Calculated properties

cubic Zn₆ZrO₈ in Fm3̄m, #225 was studied in DFT-r2SCAN, where its static k value equals 26.8.
Within DFT-PBEsol, hexagonal YTlSe₂ in P6₃/mmc, #194 (+2% (0001) biaxial strain) is found to have a static k value of 22.1.
Within DFT-PBEsol, monoclinic TlAlCl₂F₄ in C2/m, #12 is found to have a static k value of 9.4.
Within DFT-PBEsol, rhombohedral InGa₂AlO₆ in R3̄, #148 is found to have a static k value of 13.6.
Sr2TaNO3 in Cmcm (-3.6% biaxial strain in the (010) plane) was studied in DFT-PBEsol (remark: doubtful), where its static k value equals 83.0.
Within DFT-PBEsol, monoclinic AgAlSe₂O₈ in C2/m, #12 is found to have a static k value of 9.5.
rhombohedral Ag₂CdSnBr₆ in R3, #146 was studied in DFT-r2SCAN, where its static k value equals 18.0.
rhombohedral LiAgPb₂Br₆ in R3, #146 (at the lattice parameters of LiAgPb₂Cl₆) was studied in DFT-r2SCAN, where its static k value equals 13.2.
Within DFT-PBEsol, monoclinic SrCaPbSnO₆ in Pc, #7 is found to have a static k value of 20.3.
Within DFT-PBEsol, monoclinic Cd₂Sn₃O₈ in C2/m, #12 (under 3 GPa pressure) (remark: doubtful) is found to have a static k value of 10.6.
monoclinic YAgSe₂ in C2/m, #12 (-0.5% (010) biaxial strain) was studied in DFT-r2SCAN, where its static k value equals 13.4.
LiSr2O6I in R-3 was studied in PBEsol+D3(BJ), where its static k value equals 14.5.
tetragonal NaLiAg₂HfS₄ in P4̄2m, #111 (+1% (001) biaxial strain) was studied in DFT-PBEsol, where its static k value equals 6.8.
Within DFT-PBEsol, α-quartz GeO₂ in P3₁21, #152 is found to have a static k value of 6.4. Measurements on GeO2 (phase not stated) find a static permittivity of 7.44 (in the basal plane, 298 K, infrared).
Within DFT-PBEsol, rhombohedral Sr₂ZrPbO₆ in R3, #146 is found to have a static k value of 37.5.
Within DFT-PBEsol, BaSb2Al2O7 in R32 (+2.4% uniaxial strain along [11-20], other dimensions held) is found to have a static k value of 9.3.
Within DFT-PBEsol, cubic TaIrSi in F4̄3m, #216 is found to have a static k value of 25.1.
Within DFT-r2SCAN, Cs2GeCl5I in I4mm is found to have a static k value of 6.4.
monoclinic GaAl₃PAs₃ in Cm, #8 was studied in r2SCAN+D3(BJ), where its static k value equals 10.6.
Within DFT-r2SCAN, monoclinic SrCaAl₂Si₂O₈F₂ in C2, #5 ((010) in-plane biaxial strain of -2.25%, no out-of-plane cell relaxation) is found to have a static k value of 8.7.
Within r2SCAN+D3(BJ), LaAl2LuO6 in P3m1 is found to have a static k value of 14.1.
R-Nb₂O₅ (+2% strain applied along the [010] axis) was studied in DFT-PBEsol, where its static k value equals 30.1. Measurements on unstrained Nb2O5 (amorphous) find a static permittivity of 41.4 (ac value).
rhombohedral RbBaSrO₆I in R3, #146 was studied in DFT-PBEsol, where its static k value equals 9.9.
BAl3P3As in Pmm2 was studied in DFT-PBEsol (remark: doubtful), where its static k value equals 11.8.
orthorhombic CaSn₂Se₃ in Immm, #71 ([001], [010] shear strain component = +1.5%) was studied in DFT-PBEsol (remark: doubtful), where its static k value equals 95.4.
CaGaAsO in P63mc (on the lattice of CaAlAsO) was studied in DFT-r2SCAN, where its static k value equals 12.8.
Within r2SCAN+D4, rhombohedral RbK₂Cu₃P₂ in R3̄m, #166 is found to have a static k value of 10.2.
Within DFT-r2SCAN, hexagonal La₂YScO₆ in P6̄m2, #187 is found to have a static k value of 19.9.
triclinic CsGaTe₂ in P1̄, #2 was studied in DFT-r2SCAN, where its static k value equals 8.1.
orthorhombic Sr₂Sb₂O₇ in Imma, #74 (-1.6% (001) biaxial strain) was studied in DFT-PBEsol, where its static k value equals 15.0.
Within DFT-PBEsol, wurtzite MgSe (-0.75% (112̄0) biaxial strain) is found to have a static k value of 7.3.
Within DFT-PBEsol, rhombohedral Na₂PbGeCl₆ in R3, #146 is found to have a static k value of 28.2.